formula & case & theory & remark & log10(k$_{rev}$/s⁻¹) at 300 °C, per site at unit coverages \\
\hline
MoF$_{6}$(ads) → MoF$_{5}$(ads) + F(ads) on Mo(110) at a B precoverage of 23.2 nm⁻² & 1.12 nm² cell & harmonic transition-state theory on rev-vdW-DF2 & this method missed its lab check on clean surfaces' barriers; a ligand has nearly left the adsorbed molecule; only an estimate, as no saddle converged; may be too fast, as any rise to the separated fragments isn't counted & -1.6 \\
reaction Ti(CH3CH(CH3)O)2* + H* → Ti(CH3CH(CH3)O)* + CH3CH(CH3)OH* on Si-terminated C49-TiSi2(021) (axes a < c < b) & - & harmonic transition-state theory on optB88-vdW//rev-vdW-DF2 & the same calculation in rev-vdW-DF2 missed its lab check on barriers; only an estimate, as no saddle converged & 10.2 \\